Q: What does r²SCAN on r²SCAN+rVV10 geometries give for reacted HBr (split into Br (on Ru) and H (on Ru)) on bare Ru(0001) (coverage 0.99 per nm²) (remark: other products may be lower)?
A: The electron work function (EWF) with adsorbate is 4.90 eV.

Q: What does r²SCAN on r²SCAN+rVV10 geometries give for reacted SiCl4 (split into Cl3Si (on Cu) and Cl (on Cu)) on adsorbate-free Cu(111) (surface coverage 1.14 nm⁻²) (remark: other products may be lower)?
A: The electron work function (EWF) with adsorbate is 5.26 eV.

Task: estimate the r²SCAN on r²SCAN+rVV10 geometries result for reacted InMe3 (split into CH3In (on Mo) and 2 × CH3 (on Mo)) on bare Mo(110) (coverage 0.89 per nm²) (remark: other products may be lower).
Answer: electron work function (EWF) with adsorbate 4.01 eV

Task: estimate the r²SCAN on r²SCAN+rVV10 geometries result for intact adsorbed HCOOH on bare Ir(111) (coverage 0.98 per nm²).
Answer: electron work function (EWF) with adsorbate 4.80 eV

Task: estimate the r²SCAN on r²SCAN+rVV10 geometries result for intact adsorbed HNMe2 on bare RuAl(110) (coverage 1.00 per nm²).
Answer: electron work function (EWF) with adsorbate 3.79 eV

Q: What does r²SCAN on r²SCAN+rVV10 geometries give for intact adsorbed pyrrole on clean (001)-oriented C54 TiSi2 surface (surface coverage 0.64 nm⁻²) (remark: the thin slab distorts; the surface is metastable, as it has a lower form)?
A: The electron work function (EWF) with adsorbate is 3.43 eV.

Q: What does r²SCAN on r²SCAN+rVV10 geometries give for the adsorbed product of the step MoF6 → MoF5* + F* on adsorbate-free Rh(111) (surface coverage 1.01 nm⁻²) (remark: the product may have lower forms)?
A: The electron work function (EWF) with adsorbate is 5.89 eV.

Task: estimate the r²SCAN on r²SCAN+rVV10 geometries result for intact adsorbed EtOH on clean CoSi2(111) surface with Si–Co–Si trilayer termination (surface coverage 0.91 nm⁻²).
Answer: electron work function (EWF) with adsorbate 4.06 eV

Task: estimate the r²SCAN on r²SCAN+rVV10 geometries result for reacted ClF3 (split into Cl (on Ti) and 3 × F (on Ti)) on bare, unpassivated (100) TiN (surface coverage 0.86 nm⁻²) (remark: other products may be lower).
Answer: electron work function (EWF) with adsorbate 4.94 eV